Task: estimate the HISS result for a Mg₅Rh₆Sn(010) slab in Cmmm (thickness t = 13.1 Å).
Answer: work function 4.30 eV

Task: estimate the HISS+SOC result for Rb substituting for K in KHgC2N2I in Cmcm (1 in 6).
Answer: theoretical widest gap near the Fermi level 3.561 eV and theoretical gap between filled and empty levels 3.561 eV

Task: estimate the DFT (LDA) result for the (0001) surface of Ir3Rh in P63/mmc (11.0 Å film).
Answer: work function 5.61 eV

Q: What does hybrid DFT (HSE06) give for Co2PtNiCu4 in P3m1?
A: The theoretical band gap is 0.00 eV.

Task: estimate the BEEF-vdW result for a Cd₃Hg₂Se₅(112̄0) slab in R3m (thickness t = 8.6 Å).
Answer: electron affinity 4.77 eV

Task: estimate the r2SCAN+D3(BJ) result for Ca₄Rh₄SnSi₂GeN₄ in Pm.
Answer: density of states within about 0.4 eV of the Fermi level 0.207 states/eV per atom and energy of mixing from Ca2Rh2SiGeN2 and Ca2Rh2SnSiN2 in the P21/m structure 2.164 meV/atom

Task: estimate the DFT (LDA) result for Se substituting for S in AgZn2MnS4 in I-42m (1 in 16).
Answer: density of states within about 0.4 eV of the Fermi level 0.281 states/eV per atom, spin polarisation near the Fermi level 98.33 %, net spin moment of the cell 16 μB and largest spin moment on one atom 3.655 μB

Q: What does r2SCAN+D3(BJ)-ATM give for Sb substituting for Si in Cs2SiF6 in Fm-3m (1 in 4)?
A: The net spin moment of the cell is 1 μB and the largest spin moment on one atom is 0.166 μB.

Task: estimate the MACE-MPA-0 (machine-learned potential) result for a CoPt₂(100) slab in I4/mmm (thickness t = 4.0 Å).
Answer: surface energy 2.13 J/m²

Q: What does hybrid DFT (HSE06) give for a Sc₄Pt₂AgZn(112̄0) slab in R3̄m (thickness t = 11.6 Å)?
A: The theoretical band gap is 0.00 eV.

Q: What does MACE-MPA-0 (machine-learned potential) give for the point defect Inᵢ⁰ in InGa₃Al₂P₆ in C2 (36-site supercell, all Δμ = 0 relative to the elemental phases)?
A: The formation energy is 2.99 eV.

Task: estimate the HISS result for a Pd₄Cu₅(001) slab in Immm (thickness t = 10.6 Å) (remark: doubtful: it includes the strain energy of another functional's geometry).
Answer: surface energy 1.53 J/m²

Task: estimate the DFT (PBEsol) result for the (001) surface of Pd2Ni in C2/m (11.6 Å film).
Answer: density of states within about 0.2 eV of the Fermi level 1.648 states/eV per atom, spin polarisation near the Fermi level -71.90 % and largest spin moment on one atom 0.943 μB

Task: estimate the DFT (PBEsol) result for the point defect Ga(In)⁰ (site 1 of 2) in Sc₂In₂GaN₅ in R3m (supercell size: 30 atoms).
Answer: mean outward shift of the defect site's first shell of neighbours -0.097 Å and largest shift of a host atom 0.357 Å

Q: What does r2SCAN+D3(BJ)+SOC give for the point defect Sn(In) in Sr₂MgIn₂ in P4/mbm (1/12 substitution) (remark: doubtful: it includes the strain energy of another functional's geometry)?
A: The substitution energy is -0.55 eV.

Task: estimate the HISS result for a NbCoB₂(010) slab in Pnma (thickness t = 4.7 Å).
Answer: theoretical band gap 0.00 eV

Task: estimate the hybrid DFT (HSE06) result for a Cu₅In(100) slab in Cmmm (thickness t = 3.8 Å) (remark: doubtful).
Answer: density of states within about 0.2 eV of the Fermi level 0.256 states/eV per atom

Task: estimate the DFT (LDA) result for the point defect V(Ag)⁰ in Sc₂Zr₂Ag in I4/mmm (25-site supercell, all Δμ = 0 relative to the elemental phases) (remark: doubtful: it includes the strain energy of another functional's geometry).
Answer: formation energy 1.71 eV

Task: estimate the hybrid DFT (HSE06) result for a Mg₅Rh₆Cu(001) slab in Immm (thickness t = 19.4 Å).
Answer: theoretical band gap 0.00 eV

Q: What does DFT (r2SCAN) give for a Ti₄NiGaN₂(112̄0) slab in P6̄m2 (thickness t = 4.4 Å)?
A: The density of states within about 0.2 eV of the Fermi level is 0.553 states/eV per atom.

Task: estimate the N12 result for a (112̄0)-oriented surface of KPtF₆ (potassium hexafluoroplatinate(V)) in R3̄ (thickness t = 7.4 Å).
Answer: theoretical band gap 0.00 eV

Task: estimate the DFT (PBEsol) result for the point defect As(Ga)⁰ (site 4 of 8) in Ga₈As₇Sb in Pm (supercell size: 32 atoms).
Answer: theoretical gap between filled and empty levels 0.000 eV

Q: What does HSEsol give for a Ta₄Ru₃Al(110) slab in P4/mmm (thickness t = 8.5 Å)?
A: The work function is 4.57 eV.

Q: What does PET-OMAD-S (machine-learned potential) give for CsRb₃Ge₂Cl₆Br₂ in Amm2?
A: The highest zone-centre vibration of the computed cell is 251.1 cm⁻¹ and the energy of mixing from Cs2GeCl3Br and Rb2GeCl3Br in the I4mm structure is 0.096 meV/atom.